First-principles data

TaMo3Se7Te (space group P3m1, trigonal); LDA; density of states within about 0.4 eV of the Fermi level 0.237 states/eV per atom
Pd7Te (space group Fm-3m, cubic); r²SCAN; density of states within about 0.4 eV of the Fermi level 1.209 states/eV per atom
Ti3Si (space group Pm-3n, cubic); r²SCAN+SOC; density of states within about 0.4 eV of the Fermi level 1.348 states/eV per atom
Y2IrPt3Al4 (space group P-4m2, tetragonal), gallium substitutional on aluminum (Ga_Al) (site 1 of 3), 1-in-16 replacement; r²SCAN; density of states within about 0.4 eV of the Fermi level 0.507 states/eV per atom
HfZr2Se2Te4 (space group P1, triclinic), arsenic substitutional on tellurium (As_Te) (site 1 of 4), 1-in-16 replacement; r²SCAN; density of states within about 0.4 eV of the Fermi level 0.165 states/eV per atom
Sc3In5 (space group Cmmm, orthorhombic); optPBE-vdW; density of states within about 0.4 eV of the Fermi level 0.656 states/eV per atom
CaLaPt4 (space group F-43m, cubic), gold substitutional on platinum (Au_Pt), 1-in-16 replacement; optB88-vdW; density of states within about 0.4 eV of the Fermi level 0.556 states/eV per atom
SrScPt2Zn (space group I-4m2, tetragonal); HSEsol; density of states within about 0.4 eV of the Fermi level 0.433 states/eV per atom
Ba4BiTeO (space group Cmcm, orthorhombic); HSE12s; density of states within about 0.4 eV of the Fermi level 0.619 states/eV per atom
NbMoS4, Al substituting for Mo in a sheet, under +4% of biaxial strain in its plane, 25% Al; WC; density of states within about 0.4 eV of the Fermi level 0.438 states/eV per atom
Ru3Sn2S2 (space group R-3m, rhombohedral), neutral hydrogen interstitial (H_i), supercell of 28 atoms; r²SCAN; density of states within about 0.4 eV of the Fermi level 0.739 states/eV per atom
Co3Al3Si4 (space group Im-3m, cubic), tin substitutional on aluminum (Sn_Al), 1-in-12 replacement; LDA; density of states within about 0.4 eV of the Fermi level 0.293 states/eV per atom